When Ba2Mn3Ir [Ama2] is calculated with DFT (PBE), the lattice constant a is 8.822 Å, the lattice constant b is 10.79 Å and the lattice constant c is 6.074 Å.

When MgZnTe2 [P3m1] (-1.6% biaxial strain in the (0001) plane) is calculated with DFT (PBEsol), the lattice constant a is 4.330 Å, the lattice constant c is 7.383 Å, the density is 4.777 g/cm³, the mean distance to the nearest neighbour is 2.657 Å, the shortest distance from Te to its first shell of neighbours is 2.628 Å and the longest distance from Te to its first shell of neighbours is 2.794 Å.

We ran DFT-LDA on TaWCo6 [P-6m2] ((0001) plane strained biaxially by +1.5%) and found that its lattice constant a is 5.108 Å, its lattice constant c is 3.996 Å, its density is 13.21 g/cm³, its mean distance to the nearest neighbour is 2.450 Å, its shortest distance from W to its first shell of neighbours is 2.515 Å and its longest distance from W to its first shell of neighbours is 2.555 Å.

When Ti2Nb2CN3 [Pmmm] is calculated with DFT (PBEsol), the lattice constant a is 3.056 Å, the lattice constant b is 4.312 Å, the lattice constant c is 6.137 Å, the density is 6.891 g/cm³, the mean distance to the nearest neighbour is 2.148 Å and the shortest distance from C to its first shell of neighbours is 2.135 Å.